Zn₈SSe₇ in Cm, neutral Se vacancy (VSe) (site 3 of 5), 32 atoms per supercell, pure elements as reference by DFT-LDA (remark: doubtful: it includes the strain energy of another functional's geometry) → formation energy 4.00 eV